Computed values

formula  symmetry  system  functional  result
Cs₃ZnCl₅  I4/mcm  on the lattice of Rb3ZnCl5  PBEsol  ⟨d_NN⟩ 2.725 Å; mean distance between the Cs site and its first-shell neighbors 3.443 Å
TiGePTe₂  -  2D sheet, -2% biaxial strain in its plane  PBEsol  ⟨d_NN⟩ 2.635 Å; thickness excluding van der Waals radii 6.953 Å; min. Ge–1NN distance 2.612 Å; d_max from Ge to its first coordination shell 2.840 Å